| crystal | symmetry | functional | formation energy [eV/atom] |
|---|---|---|---|
| BaPtBi | P6_3/mmc, #194 | PBEsol | -0.7 |